Simulation summary

r²SCAN predicts that monoclinic Ti₃NbHf₂C₆ (space group C2/m) (-1.2% (001) biaxial strain) has a density of states within about 0.4 eV of the Fermi level of 0.182 states/eV per atom, an energy relative to the unstrained cell of 6.300 meV/atom and a mean in-plane stress, positive in tension of -7.680 GPa.